Computed values

Within r²SCAN, a Zn atom (bonded to 3 O and 1 H; to 5 O without the defect; 1.70 Å from the defect) at interstitial H (charge -1; as H on metal; nearest metals Zn at 1.7 Å, Zn at 1.7 Å, Ga at 2.9 Å, Zn at 3.1 Å and Ga at 3.4 Å) in amorphous 1:3:6 indium-gallium-zinc oxide (remark: such values missed their lab check; a learned potential made the glass; usually not the lowest form at this charge) is found to have a ⁶⁷Zn quadrupole coupling constant (C_Q) of -21.8 MHz and a quadrupolar asymmetry parameter η_Q of 0.39.

An O atom (bonded to 1 Ga and 2 Zn; 3.57 Å from the defect) at an O vacancy holding one H (charge +1; as H on metal; the missing O was bonded to 1 Ga and 3 Zn; nearest metals Zn at 1.9 Å, Zn at 1.9 Å, Ga at 2.0 Å, Zn at 2.4 Å and Zn at 3.7 Å) in non-crystalline Ga-Zn oxide of metal composition Ga:Zn = 1:1 was studied in HSE06 on r2SCAN geometries (remark: such values missed their lab check; a learned potential made the glass), where its ¹⁷O QCC (C_Q) equals 6.05 MHz.

Within HSE, As on Si's site next to interstitial N in diamond cubic Si [Fd-3m] (net spin 0 μB at charge +2 and 1 μB at charge +1) (remark: one charge is never the lowest (negative U); the pair isn't bound at some charges) is found to have a (2+/+) charge transition level above the VBM of 0.23 eV and a (2+/+) charge transition level below the CBM of 0.91 eV.

Tungsten incorporated on the hafnium sublattice complexed with interstitial hydrogen in monoclinic HfO2 (charge +1, spin 1, about C1 symmetry, nucleus: O with 1 H at 0.98 Å, 1 W at 2.15 Å and 2 Hf at 2.20 to 2.25 Å, 2.15 Å from the atom with the most spin) was studied in PBEsol on HSE06 geometries, where its ¹⁷O A_iso equals 3.45 MHz, its electron–nuclear dipolar coupling constant T for ¹⁷O (A∥ = A_iso + 2T) equals 0.93 MHz, its ¹⁷O quadrupolar coupling constant C_Q equals -5.37 MHz and its spin-up minus spin-down electron count in the atom's Voronoi cell equals 0.046 electrons.

H3O⁺-mediated Si–O bond hydrolysis in Si(OH)3–OSiH3 (SiO2 cluster model) in aqueous solution (1 M etchant, 4 more waters treated explicitly, associative channel, distinct from the lowest-lying path found) was studied in r2SCAN-D4/SMD//B3LYP-D4 (remark: this method missed its lab check; probably too high, as the hydronium must stay beside the bond), where its Δ‡G at 25 °C (greatest increase from the reactants or any preceding local minimum) equals 84.8 kJ/mol.

Interstitial N at the Si core of the 90° Shockley partial in SiC [F-43m] (Burgers vector 1/6⟨112⟩, line along ⟨110⟩, glide plane (111), core structure: glide set, with the double-period reconstruction, one defect per 12.3 Å of line) was studied in HSE06 on r2SCAN geometries (remark: the same calculation in r2SCAN missed its lab check in Si; the core shifts or is rebuilt, so it depends on the defects' spacing), where its E_b to the dislocation (q = +1, E_b > 0 attractive) equals 4.12 eV and its E_b to the dislocation (q = 0, E_b > 0 attractive) equals 3.32 eV.

an O vacancy–H complex in the interface region of Al2O3 on the As-terminated (001) surface of In0.5Ga0.5As (a-Al2O3 region, 2.8 Å from interface 1 (top face of As-terminated In0.5Ga0.5As(001) facing Al2O3)) was studied in r²SCAN (remark: one site in one model; one charge is only metastable; the glass itself may hold the carrier; the same calculation in HSE06 missed its lab check), where its (+1/0) charge transition level above the VBM of In0.5Ga0.5As equals 0.97 eV.

Within harmonic transition-state theory on optB88-vdW//rev-vdW-DF2, SiH2Cl2(a) → SiH2Cl(a) + Cl(a) on Si-terminated Mo3Si(110) predosed to a coverage of 5.9 I atoms/nm² (simulation cell of 1.35 nm² in the surface plane) (remark: the same calculation in rev-vdW-DF2 missed its lab check on clean surfaces' barriers; an adsorbed state may be short-lived; the saddle has no imaginary mode on a rigid slab; the layer rearranges into a higher form than its reference, and a lower one may exist; DFT didn't follow the whole path) is found to have a log10 of the forward rate coefficient in s⁻¹ at 200 °C of -9.5, a log10 of the forward rate coefficient in s⁻¹ at 300 °C of -5.9 and a log10 of the forward rate coefficient in s⁻¹ at 400 °C of -3.4.

Within PBE0-D3(BJ)//ωB97X-D3(BJ), the gas-phase ion-pair formation e⁻ + Si(OMe)3(acac) → Si(OMe)3⁺ + acac⁻ + e⁻ (acac: acetylacetonato) (remark: not checked against measurements) is found to have a 0 K thermochemical threshold energy of 7.70 eV.

Within optB86b-vdW on r2SCAN geometries, manganese diffusion via vacancies in RuSi [Pm-3m] (on the Ru sublattice, in a pair with one Ru vacancy) (remark: not checked against measurements) is found to have an impurity–vacancy binding energy (positive if attractive) of -0.04 eV.

A C atom (in C5HF6O2; bonded to 3 F and C; one of 2 alike) of reacted hexafluoroacetylacetone (enol) (split into C5HF6O2 (on In) and H (on O)) on fluorinated bixbyite In2O3(111), with 3.4 bridging F per nm² (coverage 0.56 per nm²) was studied in r2SCAN ΔSCF on r2SCAN+rVV10 geometries (remark: not checked against measurements; other products may be lower), where its core-level shift of C 1s with respect to the C bonded to 3 F and C in gaseous hexafluoroacetylacetone, averaged over 2 such atoms equals -1.06 eV, its initial-state part of the C 1s shift (relative to C bonded to 3 F and C in gaseous Hhfac, a mean over 2 such atoms) equals -0.01 eV and its final-state (screening) part of the C 1s shift (relative to C bonded to 3 F and C in gaseous Hhfac, a mean over 2 such atoms) equals -1.05 eV.

Within r²SCAN, an O atom (bonded to 4 In; 3.49 Å from the defect) at interstitial H (charge -1; as a hydroxyl; nearest metals In at 2.8 Å, In at 2.9 Å, Ga at 2.9 Å, In at 3.0 Å and In at 3.1 Å) in non-crystalline In-Ga oxide of metal composition In:Ga = 2:1 (remark: not checked against measurements; a learned potential made the glass; metals trap two of the electrons, and in HSE06 such forms are almost never as stable as charge +1; includes a lasting rearrangement of the glass; without the cell's charged background, about 0.2 eV higher per unit of positive charge; with the core hole its sign may differ) is found to have an O 1s binding energy shift without final-state effects, relative to the O average in the defect-free film of 0.04 eV and an initial-state ΔBE(O 1s) vs. the same atom without the defect of 0.08 eV.

Within RPBE ΔSCF on r2SCAN+rVV10 geometries, a C atom (in a molecule with no bond to the surface; bonded to 3 H and Si; one of 3 alike) of intact adsorbed SiMe3(NMe2) on Ru(0001), with a full layer of H in fcc hollows (coverage 0.99 per nm²) (remark: its lab check passed, but had no case like this; the hole is probably overscreened in this small cell) is found to have a C 1s BE (vs. E_F, one-point calibration to experiment) of 283.86 eV.

Within r2SCAN+rVV10, acetic acid on the clean GaP(110) surface (0.80 intact molecules per nm²) is found to have an E_def,surf of 0.16 eV, an E_def(adsorbate) of 0.13 eV, an interaction energy between the deformed adsorbate and the deformed surface of -1.49 eV and an E_ads,nl (nonlocal dispersion part of the adsorption energy) of -0.24 eV.

the gas-phase ion-pair formation e⁻ + Te(NH2)(NHtBu) → Te(NH2)⁻ + NHtBu⁺ (rearranged) + e⁻ was studied in B2GP-PLYP-D3(BJ)//ωB97X-D3(BJ) (remark: not checked against measurements), where its 0 K thermochemical threshold energy equals 5.56 eV.

Within B3LYP-D4/C-PCM with no outer waters, aqueous [Co(C2H4NO2)(OH)(H2O)3]⁺ (octahedral, singlet, ligand bound by 1 amine N and 1 carboxyl O; ligand, in any protonation state: glycinate) is found to have a distance from the Co center to the coordinated carboxyl oxygen of 1.876 Å, a Co–N(amine) bond length of 1.916 Å, a Co–O_OH distance of 1.844 Å, a distance from Co to the nearest coordinated water oxygen of 1.965 Å and a maximum Co–O distance to coordinated water of 1.995 Å.